formula & case & functional & remark & result \\
\hline
gaseous NbOBr2 & name: dibromooxoniobium & binary-encounter-Bethe (BEB) theory on Hartree-Fock orbitals with an ωB97M-V threshold & not checked against measurements; Hartree-Fock's electronic state may differ from DFT's & total electron-impact ionization cross section at 70 eV 12.6 Å²; total electron-impact ionization cross section at 100 eV 12.1 Å²; total electron-impact ionization cross section at 200 eV 9.54 Å²; total electron-impact ionization cross section at 500 eV 5.57 Å²; total electron-impact ionization cross section at 1000 eV 3.37 Å² \\
gas-phase dissociative ionization e⁻ + Ta(NtBu)(NEtMe)2 → Ta(NtBu)(NEtMe) + NEtMe⁺ (rearranged) + 2 e⁻ & - & ωB97M-V//ωB97X-D3(BJ) & not checked against measurements & thermochemical threshold energy at 0 K 9.12 eV \\